Calculated properties

OH-terminated amorphous SiO₂ (4.1 OH nm⁻²), band of the Si-O stretch of OH bonded to Si (mixed with the antisymmetric Si-O stretch of O bonded to two Si; the lower in wavenumber of 2 such; one mode per cell) at the reacting site after the step O-H* + O-Si(nPr)Cl2* → (O)2Si(nPr)Cl* + HCl (earlier: Si(nPr)Cl3 binds at O-H and loses Cl as HCl), 1.5 nm² supercell by rev-vdW-DF2 (remark: not checked against measurements; one small patch, and a learned potential made the glass; the product may have lower forms) => per-cell infrared absorption intensity for light polarized normal to the surface 75 km/mol